Calculated properties

gas-phase silylation Ni(tmeda)Cl2 + Si2H6 → Ni(tmeda)(SiH3)Cl + SiH3Cl, tmeda: tetramethylethylenediamine by ωB97X-D3(BJ) → internuclear separation of the reacting Ni–Cl bond in the first reactant 2.21 Å, MBO(Ni–Cl) for the reacting bond in the first reactant 0.83, first reactant's Hirshfeld charge on nickel 0.28 e, length of the reacting Si–Si bond in the second reactant 2.33 Å, Si-Si Mayer bond order (reacting bond, second reactant) 0.95, second reactant's Hirshfeld charge on the reaction-site silicon atom 0.2 e
the product complex of the gas-phase ligand exchange Ni(acac)2 + AlCl3 → Ni(acac)Cl + Al(acac)Cl2, triplet; acac: acetylacetonate by ωB97X-D3(BJ) → length of the additional Ni-Cl bond between the two reactants 2.32 Å, Mayer bond order of the additional Ni–Cl bond between the two reactants 0.54, length of the additional O-Al bond between the two reactants 1.97 Å, Mayer bond order of the additional O–Al bond between the two reactants 0.46, Hirshfeld charge of the first reactant fragment 0.30 e, net unpaired spin population on the atoms from the first reactant 1.84
TS for the abstraction NiCl2 + CH3 → NiCl + CH3Cl in the gas phase, doublet path, step 1 of 2 by ωB97X-D3(BJ) → scissile Ni–Cl bond distance 2.11 Å, Mayer bond order for the nickel–chlorine bond that undergoes cleavage in the reaction 0.74, C–Cl distance (bond formed in the reaction) 2.13 Å, Mayer bond order of the C–Cl bond formed in the reaction 0.54
gas-phase ligand exchange Ni(CH2CHCH2)Cp + AlCl3 → NiCpCl + Al(CH2CHCH2)Cl2 by ωB97X-D3(BJ) → Ni-Cl distance (new bond, first product) 2.10 Å, Mayer bond order of the first product's new nickel–chlorine bond 1.02, Hirshfeld atomic charge of nickel in product 1 0.26 e, r_Al–C (new bond in product 2) 1.94 Å, Mayer bond order of the second product's new aluminum–carbon bond 1.52, Hirshfeld charge of the aluminum atom in the second product 0.48 e
gaseous NiCl(OH)⁺, quartet, cation of: chloro(hydroxo)nickel by ωB97X-D3(BJ) → Ni–Cl separation 2.046 Å, Ni–O separation 1.683 Å, bond angle ∠(Cl–Ni–O) 168 deg
gas-phase ligand exchange NiCp2 + AlCl3 → NiCpCl + AlCpCl2 by ωB97X-D3(BJ) → Ni-Cl distance (new bond, first product) 2.10 Å, Mayer bond order of the first product's new nickel–chlorine bond 1.02, Hirshfeld atomic charge of nickel in product 1 0.26 e, r_Al–C (new bond in product 2) 2.19 Å, Mayer bond order of the second product's new aluminum–carbon bond 2.18, Hirshfeld charge of the aluminum atom in the second product 0.46 e
initial complex formed between Ni(PF3)3 and SiH2Cl2 in the gas phase before the oxidative-addition step that yields NiH(SiHCl2)(PF3)3, singlet state by ωB97X-V → length of the additional Ni-Cl bond between the two reactants 2.42 Å, Mayer bond order of the additional Ni–Cl bond between the two reactants 0.32, Hirshfeld charge of the first reactant fragment -0.16 e
silyl-transfer reaction NiCl2 + SiH4 → Ni(SiH3)Cl + HCl in the gas phase by ωB97X-D3(BJ) → internuclear separation of the reacting Ni–Cl bond in the first reactant 2.07 Å, MBO(Ni–Cl) for the reacting bond in the first reactant 1.15, first reactant's Hirshfeld charge on nickel 0.41 e, length of the reacting H–Si bond in the second reactant 1.48 Å, second-reactant Mayer bond order for the H–Si bond that undergoes reaction 0.96
vapor-phase ligand metathesis of Ni(CH2CHCH2)2 with AlCl3 giving Ni(CH2CHCH2)Cl and Al(CH2CHCH2)Cl2 by ωB97X-D3(BJ) → Ni-Cl distance (new bond, first product) 2.08 Å, Mayer bond order of the first product's new nickel–chlorine bond 0.92, Hirshfeld atomic charge of nickel in product 1 0.16 e, r_Al–C (new bond in product 2) 1.94 Å, Mayer bond order of the second product's new aluminum–carbon bond 1.52, Hirshfeld charge of the aluminum atom in the second product 0.48 e
gaseous NiCl2(NMe3), name: dichloro(trimethylamine)nickel by ωB97X-D3(BJ) → distance between the central Ni atom and a coordinating Cl atom 2.143 Å, Ni–N separation 2.043 Å, ∠Cl–Ni–Cl 145 deg, smallest Cl–Ni–N bond angle 104 deg, maximum Cl-Ni-N angle 105 deg
gaseous NiCl2⁻, doublet, anion of: nickel dichloride by ωB97X-D3(BJ) → distance between the central Ni atom and a coordinating Cl atom 2.158 Å, ∠Cl–Ni–Cl 180 deg
gas-phase H + NiCl2 abstraction product complex before dissociation into NiCl and HCl, doublet state by ωB97X-D3(BJ) → scissile Ni–Cl bond distance 2.23 Å, Mayer bond order for the nickel–chlorine bond that undergoes cleavage in the reaction 0.48, H–Cl distance (bond formed in the reaction) 1.29 Å, Mayer bond order of the H–Cl bond formed in the reaction 0.94